{"compound": "hafnium tritelluride", "space_group": "P2₁/m, no. 11", "method": "PBEsol+SOC", "temperature coefficient of resistivity at room temperature [% per K]": 0.35, "specific electrical resistance at 77 K [micro-ohm cm]": 7.4, "8 nm wire resistivity at room temperature along the best of three axes [micro-ohm cm]": 20, "300 K current-weighted mean free path of conduction electrons [nm]": 6.9, "Drude relaxation time at room temperature [fs]": 8.8, "electronic heat conductivity λ_e at room temperature by the Wiedemann–Franz–Lorenz law [W/mK]": 19}
{"compound": "Pt-Au-Al compound PtAuAl₄", "space_group": "P4/mmm, no. 123", "method": "PBEsol+SOC", "temperature coefficient of resistivity at room temperature [% per K]": 0.38, "specific electrical resistance at 77 K [micro-ohm cm]": 1.1, "8 nm wire resistivity at room temperature along the best of three axes [micro-ohm cm]": 20, "300 K current-weighted mean free path of conduction electrons [nm]": 13, "Drude relaxation time at room temperature [fs]": 12, "electronic heat conductivity λ_e at room temperature by the Wiedemann–Franz–Lorenz law [W/mK]": 92}
{"compound": "Sc-Mg-Al compound Sc₃Mg₄Al", "space_group": "Immm, no. 71", "method": "r²SCAN", "temperature coefficient of resistivity at room temperature [% per K]": 0.37, "specific electrical resistance at 77 K [micro-ohm cm]": 4.0, "8 nm wire resistivity at room temperature along the best of three axes [micro-ohm cm]": 41, "300 K current-weighted mean free path of conduction electrons [nm]": 7.2, "Drude relaxation time at room temperature [fs]": 16, "electronic heat conductivity λ_e at room temperature by the Wiedemann–Franz–Lorenz law [W/mK]": 26}
{"compound": "Er-Mg-Ru compound Er₂Mg₂Ru", "space_group": "I4/mmm, no. 139", "method": "r²SCAN", "temperature coefficient of resistivity at room temperature [% per K]": 0.36, "specific electrical resistance at 77 K [micro-ohm cm]": 1.8, "8 nm wire resistivity at room temperature along the best of three axes [micro-ohm cm]": 18, "300 K current-weighted mean free path of conduction electrons [nm]": 14, "Drude relaxation time at room temperature [fs]": 19, "electronic heat conductivity λ_e at room temperature by the Wiedemann–Franz–Lorenz law [W/mK]": 64}
{"compound": "Dy-Zn compound DyZn₂", "space_group": "Imma, no. 74", "method": "r²SCAN", "temperature coefficient of resistivity at room temperature [% per K]": 0.35, "specific electrical resistance at 77 K [micro-ohm cm]": 6.6, "8 nm wire resistivity at room temperature along the best of three axes [micro-ohm cm]": 37, "300 K current-weighted mean free path of conduction electrons [nm]": 4.8, "Drude relaxation time at room temperature [fs]": 8.0, "electronic heat conductivity λ_e at room temperature by the Wiedemann–Franz–Lorenz law [W/mK]": 22}
{"compound": "Y-Mg-In compound Y₆Mg₅In", "space_group": "Cmmm, no. 65", "method": "r²SCAN", "temperature coefficient of resistivity at room temperature [% per K]": 0.36, "specific electrical resistance at 77 K [micro-ohm cm]": 8.3, "8 nm wire resistivity at room temperature along the best of three axes [micro-ohm cm]": 53, "300 K current-weighted mean free path of conduction electrons [nm]": 4.0, "Drude relaxation time at room temperature [fs]": 11, "electronic heat conductivity λ_e at room temperature by the Wiedemann–Franz–Lorenz law [W/mK]": 15}
{"compound": "samarium ruthenium boride SmRu₂B₂", "space_group": "Fddd, no. 70", "method": "r²SCAN", "temperature coefficient of resistivity at room temperature [% per K]": 0.39, "specific electrical resistance at 77 K [micro-ohm cm]": 8.2, "8 nm wire resistivity at room temperature along the best of three axes [micro-ohm cm]": 61, "300 K current-weighted mean free path of conduction electrons [nm]": 5.2, "Drude relaxation time at room temperature [fs]": 11, "electronic heat conductivity λ_e at room temperature by the Wiedemann–Franz–Lorenz law [W/mK]": 14}
{"compound": "TiSi2-type titanium digermanide", "method": "r²SCAN", "temperature coefficient of resistivity at room temperature [% per K]": 0.38, "specific electrical resistance at 77 K [micro-ohm cm]": 1.7, "8 nm wire resistivity at room temperature along the best of three axes [micro-ohm cm]": 28, "300 K current-weighted mean free path of conduction electrons [nm]": 11, "Drude relaxation time at room temperature [fs]": 14, "electronic heat conductivity λ_e at room temperature by the Wiedemann–Franz–Lorenz law [W/mK]": 52}
{"compound": "Li2AgPb", "space_group": "F-43m", "method": "PBEsol+SOC", "temperature coefficient of resistivity at room temperature [% per K]": 0.36, "specific electrical resistance at 77 K [micro-ohm cm]": 3.2, "8 nm wire resistivity at room temperature along the best of three axes [micro-ohm cm]": 31, "300 K current-weighted mean free path of conduction electrons [nm]": 8.8, "Drude relaxation time at room temperature [fs]": 9.3, "electronic heat conductivity λ_e at room temperature by the Wiedemann–Franz–Lorenz law [W/mK]": 45}
{"compound": "Hf2Pd", "space_group": "I4/mmm", "method": "PBEsol+SOC", "temperature coefficient of resistivity at room temperature [% per K]": 0.35, "specific electrical resistance at 77 K [micro-ohm cm]": 3.2, "8 nm wire resistivity at room temperature along the best of three axes [micro-ohm cm]": 31, "300 K current-weighted mean free path of conduction electrons [nm]": 8.5, "Drude relaxation time at room temperature [fs]": 14, "electronic heat conductivity λ_e at room temperature by the Wiedemann–Franz–Lorenz law [W/mK]": 45}
{"compound": "yttrium magnesium palladium germanide Y₃Mg₃PdGe₂", "space_group": "P6̄2m, no. 189", "method": "r²SCAN", "temperature coefficient of resistivity at room temperature [% per K]": 0.36, "specific electrical resistance at 77 K [micro-ohm cm]": 6.6, "8 nm wire resistivity at room temperature along the best of three axes [micro-ohm cm]": 38, "300 K current-weighted mean free path of conduction electrons [nm]": 10, "Drude relaxation time at room temperature [fs]": 20, "electronic heat conductivity λ_e at room temperature by the Wiedemann–Franz–Lorenz law [W/mK]": 17}
{"compound": "TiBe", "space_group": "Pm-3m", "method": "r²SCAN", "temperature coefficient of resistivity at room temperature [% per K]": 0.41, "specific electrical resistance at 77 K [micro-ohm cm]": 2.4, "8 nm wire resistivity at room temperature along the best of three axes [micro-ohm cm]": 58, "300 K current-weighted mean free path of conduction electrons [nm]": 14, "Drude relaxation time at room temperature [fs]": 36, "electronic heat conductivity λ_e at room temperature by the Wiedemann–Franz–Lorenz law [W/mK]": 33}
{"compound": "Pt-Ga compound PtGa", "space_group": "P2₁3, no. 198", "method": "r²SCAN", "temperature coefficient of resistivity at room temperature [% per K]": 0.35, "specific electrical resistance at 77 K [micro-ohm cm]": 5.4, "8 nm wire resistivity at room temperature along the best of three axes [micro-ohm cm]": 60, "300 K current-weighted mean free path of conduction electrons [nm]": 10, "Drude relaxation time at room temperature [fs]": 16, "electronic heat conductivity λ_e at room temperature by the Wiedemann–Franz–Lorenz law [W/mK]": 26}
{"compound": "Sr-Mg-Pd compound SrMg₂Pd", "space_group": "Cmcm, no. 63", "method": "r²SCAN", "temperature coefficient of resistivity at room temperature [% per K]": 0.36, "specific electrical resistance at 77 K [micro-ohm cm]": 2.9, "8 nm wire resistivity at room temperature along the best of three axes [micro-ohm cm]": 20, "300 K current-weighted mean free path of conduction electrons [nm]": 11, "Drude relaxation time at room temperature [fs]": 14, "electronic heat conductivity λ_e at room temperature by the Wiedemann–Franz–Lorenz law [W/mK]": 44}
{"compound": "Heusler Ni₂TiIn", "method": "r²SCAN", "temperature coefficient of resistivity at room temperature [% per K]": 0.35, "specific electrical resistance at 77 K [micro-ohm cm]": 11, "8 nm wire resistivity at room temperature along the best of three axes [micro-ohm cm]": 63, "300 K current-weighted mean free path of conduction electrons [nm]": 2.1, "Drude relaxation time at room temperature [fs]": 5.7, "electronic heat conductivity λ_e at room temperature by the Wiedemann–Franz–Lorenz law [W/mK]": 13}
{"compound": "Sr-Pd-Ag compound Sr₂Pd₃Ag", "space_group": "R3̄m, no. 166", "method": "r²SCAN", "temperature coefficient of resistivity at room temperature [% per K]": 0.35, "specific electrical resistance at 77 K [micro-ohm cm]": 2.6, "8 nm wire resistivity at room temperature along the best of three axes [micro-ohm cm]": 27, "300 K current-weighted mean free path of conduction electrons [nm]": 16, "Drude relaxation time at room temperature [fs]": 25, "electronic heat conductivity λ_e at room temperature by the Wiedemann–Franz–Lorenz law [W/mK]": 58}
{"compound": "La-Mg-Ag compound LaMgAg", "space_group": "P6̄2m, no. 189", "method": "r²SCAN", "temperature coefficient of resistivity at room temperature [% per K]": 0.34, "specific electrical resistance at 77 K [micro-ohm cm]": 18, "8 nm wire resistivity at room temperature along the best of three axes [micro-ohm cm]": 63, "300 K current-weighted mean free path of conduction electrons [nm]": 2.3, "Drude relaxation time at room temperature [fs]": 5.9, "electronic heat conductivity λ_e at room temperature by the Wiedemann–Franz–Lorenz law [W/mK]": 8.8}
{"compound": "C11b molybdenum digermanide", "method": "r²SCAN", "temperature coefficient of resistivity at room temperature [% per K]": 0.38, "specific electrical resistance at 77 K [micro-ohm cm]": 2.9, "8 nm wire resistivity at room temperature along the best of three axes [micro-ohm cm]": 39, "300 K current-weighted mean free path of conduction electrons [nm]": 23, "Drude relaxation time at room temperature [fs]": 39, "electronic heat conductivity λ_e at room temperature by the Wiedemann–Franz–Lorenz law [W/mK]": 27}
{"compound": "NbS", "space_group": "P-6m2", "method": "r²SCAN", "temperature coefficient of resistivity at room temperature [% per K]": 0.39, "specific electrical resistance at 77 K [micro-ohm cm]": 2.1, "8 nm wire resistivity at room temperature along the best of three axes [micro-ohm cm]": 19, "300 K current-weighted mean free path of conduction electrons [nm]": 4.6, "Drude relaxation time at room temperature [fs]": 7.1, "electronic heat conductivity λ_e at room temperature by the Wiedemann–Franz–Lorenz law [W/mK]": 40}
{"compound": "Y-Ni-Ru compound Y₂NiRu₃", "space_group": "R3̄m, no. 166", "method": "r²SCAN", "temperature coefficient of resistivity at room temperature [% per K]": 0.36, "specific electrical resistance at 77 K [micro-ohm cm]": 6.3, "8 nm wire resistivity at room temperature along the best of three axes [micro-ohm cm]": 41, "300 K current-weighted mean free path of conduction electrons [nm]": 6.8, "Drude relaxation time at room temperature [fs]": 11, "electronic heat conductivity λ_e at room temperature by the Wiedemann–Franz–Lorenz law [W/mK]": 20}
{"compound": "Nb4Co4Si7", "space_group": "I4/mmm", "method": "r²SCAN", "temperature coefficient of resistivity at room temperature [% per K]": 0.40, "specific electrical resistance at 77 K [micro-ohm cm]": 6.4, "8 nm wire resistivity at room temperature along the best of three axes [micro-ohm cm]": 62, "300 K current-weighted mean free path of conduction electrons [nm]": 4.0, "Drude relaxation time at room temperature [fs]": 13, "electronic heat conductivity λ_e at room temperature by the Wiedemann–Franz–Lorenz law [W/mK]": 11}
{"compound": "palladium selenide Pd₃Se₂", "space_group": "R32, no. 155", "method": "r²SCAN", "temperature coefficient of resistivity at room temperature [% per K]": 0.36, "specific electrical resistance at 77 K [micro-ohm cm]": 4.3, "8 nm wire resistivity at room temperature along the best of three axes [micro-ohm cm]": 45, "300 K current-weighted mean free path of conduction electrons [nm]": 9.1, "Drude relaxation time at room temperature [fs]": 16, "electronic heat conductivity λ_e at room temperature by the Wiedemann–Franz–Lorenz law [W/mK]": 28}
{"compound": "TiP-type zirconium monoarsenide", "method": "r²SCAN", "temperature coefficient of resistivity at room temperature [% per K]": 0.37, "specific electrical resistance at 77 K [micro-ohm cm]": 5.2, "8 nm wire resistivity at room temperature along the best of three axes [micro-ohm cm]": 55, "300 K current-weighted mean free path of conduction electrons [nm]": 7.7, "Drude relaxation time at room temperature [fs]": 15, "electronic heat conductivity λ_e at room temperature by the Wiedemann–Franz–Lorenz law [W/mK]": 20}
{"compound": "CoIn3", "space_group": "P42/mnm", "method": "r²SCAN", "temperature coefficient of resistivity at room temperature [% per K]": 0.35, "specific electrical resistance at 77 K [micro-ohm cm]": 8.5, "8 nm wire resistivity at room temperature along the best of three axes [micro-ohm cm]": 88, "300 K current-weighted mean free path of conduction electrons [nm]": 11, "Drude relaxation time at room temperature [fs]": 22, "electronic heat conductivity λ_e at room temperature by the Wiedemann–Franz–Lorenz law [W/mK]": 17}
{"compound": "Nb2CTeS", "space_group": "P3m1", "method": "r²SCAN", "temperature coefficient of resistivity at room temperature [% per K]": 0.38, "specific electrical resistance at 77 K [micro-ohm cm]": 19, "8 nm wire resistivity at room temperature along the best of three axes [micro-ohm cm]": 130, "300 K current-weighted mean free path of conduction electrons [nm]": 4.1, "Drude relaxation time at room temperature [fs]": 9.6, "electronic heat conductivity λ_e at room temperature by the Wiedemann–Franz–Lorenz law [W/mK]": 5.2}
{"compound": "Tm-Ni-Ga compound Tm₃Ni₆Ga₂", "space_group": "Im3̄m, no. 229", "method": "r²SCAN", "temperature coefficient of resistivity at room temperature [% per K]": 0.36, "specific electrical resistance at 77 K [micro-ohm cm]": 13, "8 nm wire resistivity at room temperature along the best of three axes [micro-ohm cm]": 110, "300 K current-weighted mean free path of conduction electrons [nm]": 4.4, "Drude relaxation time at room temperature [fs]": 13, "electronic heat conductivity λ_e at room temperature by the Wiedemann–Franz–Lorenz law [W/mK]": 9.7}
{"compound": "titanium tantalum carbide TiTaC₂", "space_group": "R3̄m, no. 166", "method": "PBEsol+SOC", "temperature coefficient of resistivity at room temperature [% per K]": 0.47, "specific electrical resistance at 77 K [micro-ohm cm]": 1.2, "8 nm wire resistivity at room temperature along the best of three axes [micro-ohm cm]": 28, "300 K current-weighted mean free path of conduction electrons [nm]": 7.0, "Drude relaxation time at room temperature [fs]": 9.1, "electronic heat conductivity λ_e at room temperature by the Wiedemann–Franz–Lorenz law [W/mK]": 52}
{"compound": "Ba-Pd-Sn compound BaPdSn₃", "space_group": "I4mm, no. 107", "method": "PBEsol+SOC", "temperature coefficient of resistivity at room temperature [% per K]": 0.35, "specific electrical resistance at 77 K [micro-ohm cm]": 4.1, "8 nm wire resistivity at room temperature along the best of three axes [micro-ohm cm]": 39, "300 K current-weighted mean free path of conduction electrons [nm]": 11, "Drude relaxation time at room temperature [fs]": 13, "electronic heat conductivity λ_e at room temperature by the Wiedemann–Franz–Lorenz law [W/mK]": 37}
{"compound": "C49 TiSi2", "space_group": "Cmcm", "method": "r²SCAN", "temperature coefficient of resistivity at room temperature [% per K]": 0.44, "specific electrical resistance at 77 K [micro-ohm cm]": 1.0, "8 nm wire resistivity at room temperature along the best of three axes [micro-ohm cm]": 32, "300 K current-weighted mean free path of conduction electrons [nm]": 14, "Drude relaxation time at room temperature [fs]": 26, "electronic heat conductivity λ_e at room temperature by the Wiedemann–Franz–Lorenz law [W/mK]": 43}
{"compound": "Y2CuAuAl6", "space_group": "P4mm", "method": "r²SCAN", "temperature coefficient of resistivity at room temperature [% per K]": 0.37, "specific electrical resistance at 77 K [micro-ohm cm]": 2.4, "8 nm wire resistivity at room temperature along the best of three axes [micro-ohm cm]": 38, "300 K current-weighted mean free path of conduction electrons [nm]": 14, "Drude relaxation time at room temperature [fs]": 17, "electronic heat conductivity λ_e at room temperature by the Wiedemann–Franz–Lorenz law [W/mK]": 47}
{"compound": "AuIn2", "space_group": "Fm-3m", "method": "PBEsol+SOC", "temperature coefficient of resistivity at room temperature [% per K]": 0.34, "specific electrical resistance at 77 K [micro-ohm cm]": 1.8, "8 nm wire resistivity at room temperature along the best of three axes [micro-ohm cm]": 21, "300 K current-weighted mean free path of conduction electrons [nm]": 14, "Drude relaxation time at room temperature [fs]": 11, "electronic heat conductivity λ_e at room temperature by the Wiedemann–Franz–Lorenz law [W/mK]": 85}
{"compound": "Hf2AsP", "space_group": "P63/mmc", "method": "r²SCAN", "temperature coefficient of resistivity at room temperature [% per K]": 0.37, "specific electrical resistance at 77 K [micro-ohm cm]": 4.2, "8 nm wire resistivity at room temperature along the best of three axes [micro-ohm cm]": 50, "300 K current-weighted mean free path of conduction electrons [nm]": 13, "Drude relaxation time at room temperature [fs]": 20, "electronic heat conductivity λ_e at room temperature by the Wiedemann–Franz–Lorenz law [W/mK]": 29}